First-principles data

GGA-PBEsol gives neutral antisite iridium on the lanthanum sublattice in La₃IrNi₂Sn₃ intermetallic [P31m] (27 atoms/cell) a D(E) averaged from about 0.4 eV below to about 0.4 eV above E_F of 0.563 states/eV per atom. GGA-PBEsol gives strontium hafnium titanium oxide (Sr₄Hf₂Ti₂O₁₁) [Pm] a D(E) averaged from about 0.4 eV below to about 0.4 eV above E_F of 0.275 states/eV per atom and a mixing energy relative to Sr₄Ti₄O₁₁ and Sr₄Hf₄O₁₁ in the Pmm2 structure of 17.08 meV/atom. r²SCAN gives cadmium replacing hafnium in rock-salt hafnium nitride [Fm3̄m] (Cd doping level: 12.5%) a D(E) averaged from about 0.4 eV below to about 0.4 eV above E_F of 0.274 states/eV per atom. HISS predicts that Ba3Hf3As2P4 [P-1] has a D(E) averaged from about 0.4 eV below to about 0.4 eV above E_F of 0.073 states/eV per atom and a mixing energy relative to BaHfAs₂ and BaHfP₂ in the R3̄m structure of 2.735 meV/atom. rVV10 gives zinc replacing gold in AuSb₂S₂ [P1̄] (1/6 substitution) a D(E) averaged from about 0.4 eV below to about 0.4 eV above E_F of 0.257 states/eV per atom. GGA-PBEsol predicts that Ta₂WMo₈ intermetallic [C2/m] has a D(E) averaged from about 0.4 eV below to about 0.4 eV above E_F of 0.514 states/eV per atom, an arithmetic mean of the Voigt and Reuss shear moduli of 122.4 GPa, an E_VRH of 319.1 GPa, a polycrystalline Poisson's ratio ν (Hill average) of 0.304, a longitudinal acoustic velocity (polycrystalline average) of 5.869 km s⁻¹ and a shear sound speed (polycrystalline) of 3.116 km s⁻¹. GGA-PBEsol gives LaSnSe [I4/mmm] a D(E) averaged from about 0.4 eV below to about 0.4 eV above E_F of 0.545 states/eV per atom. HSE06 predicts that neutral antisite titanium on the aluminum sublattice in AlInCu₂Pt₂Ti₂ [P4̄m2] (32 atoms/cell) has a D(E) averaged from about 0.4 eV below to about 0.4 eV above E_F of 0.231 states/eV per atom. GGA-PBEsol gives TiRe₃Pd₁₀Cu₂ intermetallic [Pmmm] a D(E) averaged from about 0.4 eV below to about 0.4 eV above E_F of 1.177 states/eV per atom, a spin polarization near the Fermi level of 3.87 %, a maximum local spin moment of 1.887 μB and a mixing energy relative to Ti₂Pd₅Cu and Re₂Pd₅Cu in the I4/mmm structure of 3.410 meV/atom. rev-vdW-DF2 predicts that a neutral vacant tungsten site (site 2 of 2) in niobium tungsten tin sulfide (NbW₂SnS₈) [P3m1] (36 atoms/cell) has a D(E) averaged from about 0.4 eV below to about 0.4 eV above E_F of 0.278 states/eV per atom. LDA gives Ti₄CoSn intermetallic [P4/mcc] a D(E) averaged from about 0.4 eV below to about 0.4 eV above E_F of 1.351 states/eV per atom. r2SCAN+D3(BJ)-ATM predicts that lanthanum rhodium germanide (La₂Rh₃Ge) [P6₃/mmc] has a D(E) averaged from about 0.4 eV below to about 0.4 eV above E_F of 0.634 states/eV per atom. r²SCAN gives neutral antisite iron on the platinum sublattice in FeRh₂Pt intermetallic [P4/mmm] (32 atoms/cell) a D(E) averaged from about 0.4 eV below to about 0.4 eV above E_F of 0.772 states/eV per atom, a spin polarization near the Fermi level of 3.31 %, a total spin moment m_s of the cell of 37.49 μB and a maximum local spin moment of 3.448 μB. MS-PBEl gives Zr2PdNiCu2Ga2 [P-4m2] a D(E) averaged from about 0.4 eV below to about 0.4 eV above E_F of 0.405 states/eV per atom. HSEsol gives hafnium indium phosphide (Hf₃InP) [Cmcm] a D(E) averaged from about 0.4 eV below to about 0.4 eV above E_F of 0.486 states/eV per atom. GGA-PBEsol predicts that Li substituting for Zn (site 4 of 5) in Sr2CuZn7 [C222] (1 in 21) has a D(E) averaged from about 0.4 eV below to about 0.4 eV above E_F of 0.527 states/eV per atom. rev-vdW-DF2 predicts that iron replacing nickel (site 2 of 2) in RhNi₄Cu₁₅ intermetallic [P4/mmm] (Fe doping level: 25%) has a D(E) averaged from about 0.4 eV below to about 0.4 eV above E_F of 0.792 states/eV per atom, a spin polarization near the Fermi level of -19.99 %, a total spin moment m_s of the cell of 2.788 μB and a maximum local spin moment of 2.663 μB. MS-B86bl predicts that Fe7NiB4 [Amm2] has a D(E) averaged from about 0.4 eV below to about 0.4 eV above E_F of 0.560 states/eV per atom, a spin polarization near the Fermi level of -31.51 % and a maximum local spin moment of 2.460 μB. r2SCAN+rVV10 predicts that a neutral vacant palladium site (site 1 of 4) in Nb₂Pd₉Bi intermetallic [P4/mmm] (24 atoms/cell) has a D(E) averaged from about 0.4 eV below to about 0.4 eV above E_F of 0.618 states/eV per atom. TM predicts that titanium replacing calcium (next to 12 Al, 3 Ba and 1 Ca) in BaCa₃Al₈ intermetallic [P3m1] (1/9 substitution) has a D(E) averaged from about 0.4 eV below to about 0.4 eV above E_F of 0.519 states/eV per atom, a spin polarization near the Fermi level of -0.06 %, a total spin moment m_s of the cell of 0.993 μB and a maximum local spin moment of 0.729 μB. N12 predicts that Li substituting for Ni in ZrNi2Si2 [I4/mmm] (1 in 10) has a D(E) averaged from about 0.4 eV below to about 0.4 eV above E_F of 0.512 states/eV per atom. r²SCAN gives boron replacing carbon (site 2 of 3) in Zr₃Hf₄C₃N₄ [Cm] (1/9 substitution) a D(E) averaged from about 0.4 eV below to about 0.4 eV above E_F of 0.229 states/eV per atom. WC gives a neutral Ag-on-In antisite in SrAg2InGa [Imm2] (25-atom cell) a D(E) averaged from about 0.4 eV below to about 0.4 eV above E_F of 0.468 states/eV per atom. SOGGA predicts that neutral antisite zinc on the gold sublattice in Zr₂AuZn intermetallic [P4/mmm] (32 atoms/cell) has a D(E) averaged from about 0.4 eV below to about 0.4 eV above E_F of 0.964 states/eV per atom. r2SCAN+rVV10 predicts that boron replacing carbon (site 4 of 4) in hafnium tantalum carbide (Hf₂Ta₅C₇) [R3̄m] (B doping level: 14.3%) has a D(E) averaged from about 0.4 eV below to about 0.4 eV above E_F of 0.263 states/eV per atom. HSE06 predicts that Si substituting for Ge in Y5Ge3 [P63/mcm] (1 in 12) has a D(E) averaged from about 0.4 eV below to about 0.4 eV above E_F of 0.419 states/eV per atom. r²SCAN gives Ta₂BP [P6₃/mmc] a D(E) averaged from about 0.4 eV below to about 0.4 eV above E_F of 0.209 states/eV per atom. LDA gives L12 titanium trialuminide a D(E) averaged from about 0.4 eV below to about 0.4 eV above E_F of 0.560 states/eV per atom. MS1 predicts that hafnium gold nitride (Hf₂AuN) [P6₃/mmc] has a D(E) averaged from about 0.4 eV below to about 0.4 eV above E_F of 0.453 states/eV per atom. r²SCAN gives yttrium replacing niobium in A15 niobium-germanium [Pm3̄n] (1/24 substitution) (remark: doubtful: the average over energy may be far from the value at the Fermi level itself, and can even change the other way) a D(E) averaged from about 0.4 eV below to about 0.4 eV above E_F of 0.983 states/eV per atom. HSE06 predicts that a neutral native yttrium interstitial in yttrium aluminum telluride (Y₆AlTe₂) [P6̄2m] (27 atoms/cell) has a D(E) averaged from about 0.4 eV below to about 0.4 eV above E_F of 0.743 states/eV per atom. r²SCAN gives niobium molybdenum cobalt silicide (Nb₃MoCo₄Si₄) [Pm] a D(E) averaged from about 0.4 eV below to about 0.4 eV above E_F of 0.525 states/eV per atom and a mixing energy relative to NbCoSi and MoCoSi in the Pnma structure of -1.766 meV/atom.